1. gaseous TeF: PBE0-D3(BJ) (remark: spin-orbit coupling is treated only roughly) molecular dipole moment 1.94 D, orbital energy of the HOMO -6.52 eV, calculated HOMO/LUMO gap, ΔE$_{H}$-L 2.22 eV, ZPE correction to the electronic energy 3.8 kJ mol⁻¹, S°_298 242 J/(mol K), wavenumber of the strongest IR-active mode in the harmonic approximation 634 1/cm
2. Si DB with N_2O backbonding near the Si$_{2}$N$_{2}$O/Si(001) interface, 3.5 Å into the amorphous Si2N2O from interface 1, total charge +1, reaction: among the atoms of Si-H + H on an anion, a step that breaks O-H and forms H-H: HISS (remark: one path at one site in one model; the H2 is bound to the site; the end is hardly a minimum; not checked against measurements) reaction energy 0.75 eV
3. cod adsorbed on Rh(211), cod: 1,5-cyclooctadiene: RPBE//rev-vdW-DF2 (remark: the same calculation in rev-vdW-DF2 missed its lab check on binding energies) harmonic ΔG$_{ads}$ at 200 °C, 10 Pa 0.42 eV, harmonic ΔG$_{ads}$ at 300 °C, 10 Pa 0.71 eV, harmonic ΔG$_{ads}$ at 400 °C, 10 Pa 0.99 eV
4. polar orthorhombic (Pca21) HfO2 with Al on 12.5% of the cation sites and compensating vacancies on 3.12% of the O sites, with the dopants filling adjacent cation planes in turn, normal to the polar phase's c axis, stress-free, Hf28Al4O62 cell: r²SCAN+rVV10 CN_eff(Al) 4.5, mean bond length at Al sites 1.849 Å, CN_eff(Hf) 6.5, mean bond length at Hf sites 2.120 Å, CN_eff(O) 3.1, mean bond length at O sites 2.077 Å
5. (0001) surface of wurtzite CoO bearing 5.7 bridging OH groups per square nanometre, representing cobalt native oxide, reaction Ru(tmm)(CO)3 → Ru(tmm)(CO)2* + CO (Ru(tmm)(CO)3 = tricarbonyl(trimethylenemethane)ruthenium) at a full inhibitor layer of acetic acid (bound by AcOH + OH* → C2H3O2* + H2O; 5.7 per nm²), 1.40 nm² cell, gas at 10 Pa: transition-state theory on rev-vdW-DF2//r²SCAN+rVV10 (remark: not checked against measurements; from a constrained structure, not a true saddle; the final products' energy is unknown; this method nearly closes the oxide's gap; with estimated vibrations) log10(r$_{net}$ / s⁻¹) per site at 150 °C, competing reactions neglected -61.5, log10(r$_{net}$ / s⁻¹) per site at 250 °C, competing reactions neglected -49.9, log10(r$_{net}$ / s⁻¹) per site at 350 °C, competing reactions neglected -41.9
6. product complex for the gas-phase ligand-exchange reaction GeCl$_{4}$ + AlH$_{3}$ → GeHCl$_{3}$ + AlH$_{2}$Cl, singlet: ωB97M-V//ωB97X-D3(BJ) (remark: not checked against measurements) enthalpy change from the free reactants at 298 K -138.8 kJ mol⁻¹
7. the gas-phase reaction HCl + cyclo[OSiH2OSiH2] → HOSiH2OSiH2Cl, second reactant: a molecular model of a siloxane ring of two Si; surface modeled: silica: ωB97X-D3(BJ) entropy change from separated reactants to the transition state on the singlet potential energy surface at 298 K and 1 bar -130.4 J/(mol K), zero-point energy correction to the activation enthalpy from separated reactants (singlet pathway) 1.8 kJ mol⁻¹
8. aqueous conversion of [Ce(C2H6O7P2)(H2O)7]²⁺ (tricapped trigonal prismatic, singlet, ligand bound by 2 phosphoryl O, protonated at alcohol O and phosphoryl O ×2) to [Ce(C2H7O7P2)(OH)(H2O)5]²⁺ (square antiprismatic, singlet, ligand bound by 2 phosphoryl O, protonated at alcohol O and phosphoryl O ×3), balanced by liquid water; ligand, in any protonation state: 1-hydroxyethane-1,1-diphosphonate: LC-ωPBE-D3(BJ)/SMD//B3LYP-D4 with no outer waters (remark: not checked against measurements) ΔG°(25 °C) -4.0 kJ mol⁻¹